Computed values

| Formula | Symmetry | System | Functional | Remark | Electron-phonon coupling constant λ | Conduction-electron mean free path at room temperature [nm] |
|---|---|---|---|---|---|---|
| YCu$_{5}$ | F$\bar{4}$3m, #216 | - | r2SCAN | - | 0.367 | 5.825 |
| YCuIn | C2/m | - | r2SCAN | - | 0.398 | 5.963 |
| La$_{4}$CSeS$_{2}$ | P2/m, #10 | on the lattice of Y4CSeS2 | r2SCAN | - | 0.391 | 7.263 |
| YNi$_{2}$B$_{2}$ | C2/c, #15 | - | PBEsol | - | 0.478 | 4.103 |
| Cu$_{2}$Au | Cmcm, #63 | - | r2SCAN | - | 0.203 | 25.25 |
| Ta$_{3}$W | P2/m, #10 | - | r2SCAN | - | 0.648 | 5.250 |
| ZrV$_{2}$C$_{2}$ | Immm, #71 | - | r2SCAN | - | 0.236 | 10.21 |
| Nb$_{3}$MoSi$_{2}$Ge$_{2}$ | Pmm2, #25 | - | PBEsol | doubtful | 0.593 | 4.870 |
| C54 titanium digermanide | Fddd, #70 | - | r2SCAN | - | 0.294 | 11.46 |
| Nb$_{6}$WAl | Cmmm, #65 | - | r2SCAN | - | 0.519 | 4.168 |
| TaAl$_{3}$ (tantalum trialuminide) | Pm$\bar{3}$m, #221 | - | r2SCAN | - | 0.633 | 5.483 |
| AgCuZn$_{2}$ | Pmmn, #59 | on the lattice of PdCuZn2 | PBEsol | - | 0.321 | 18.59 |